First-principles data

| formula | space group | theory | result |
|---|---|---|---|
| Ba4Au3Al | Pmm2 | r²SCAN | worst-axis ρ_0λ 84.2 ×10⁻¹⁶ Ω m² |
| MnRh4ZnGa2 | P4/mmm | r²SCAN | worst-axis ρ_0λ 15.6 ×10⁻¹⁶ Ω m² |
| TiTaAl6 | P4/mmm | r²SCAN | worst-axis ρ_0λ 33.9 ×10⁻¹⁶ Ω m² |
| Sc4GaS2 | Cmcm | r²SCAN | worst-axis ρ_0λ 43.7 ×10⁻¹⁶ Ω m² |
| Y8Sn3GeTe4 | R-3m | r²SCAN+rVV10 | worst-axis ρ_0λ 111 ×10⁻¹⁶ Ω m² |
| VRh5Zn4 | P4/mmm | r²SCAN | worst-axis ρ_0λ 19.4 ×10⁻¹⁶ Ω m²; transport spin polarization P_t -8 % |
| Hf5MnSn2 | I4/mcm | r²SCAN | worst-axis ρ_0λ 44.8 ×10⁻¹⁶ Ω m²; transport spin polarization P_t -53 % |
| Sm2Mn2Fe15 | R-3m | r²SCAN | worst-axis ρ_0λ 21.5 ×10⁻¹⁶ Ω m²; transport spin polarization P_t 73 % |